According to harmonic transition-state theory on optB88-vdW//rev-vdW-DF2, the reaction RuCp2* → Ru(cyclo[CCHCHCHCH])(Cp)* + H* on Ru(0001) precovered with 3.8 NH per nm² (1.59 nm² cell) (remark: the same calculation in rev-vdW-DF2 missed its lab check on clean surfaces' barriers; may be too fast, as any rise to the separated fragments isn't counted) has a log₁₀ of the forward rate constant kf (s⁻¹) at 200 °C of 9.2, a log₁₀ of the forward rate constant kf (s⁻¹) at 300 °C of 9.9 and a log₁₀ of the forward rate constant kf (s⁻¹) at 400 °C of 10.3. According to harmonic transition-state theory on optB88-vdW//rev-vdW-DF2, the reaction Mo((CH3)3CN)2(N(CH3)2)2* + O* → Mo((CH3)3CN)2(CH3NCH2)(N(CH3)2)* + OH* on Mo(110) precovered with 4.6 O per nm² (1.75 nm² surface supercell) (remark: the same calculation in rev-vdW-DF2 missed its lab check on clean surfaces' barriers; may be too fast, as any rise to the separated fragments isn't counted) has a 200 °C forward rate constant per site at unit coverages, log10(k/s⁻¹) of -4.3, a 300 °C forward rate constant per site at unit coverages, log10(k/s⁻¹) of -1.4 and a 400 °C forward rate constant per site at unit coverages, log10(k/s⁻¹) of 0.7.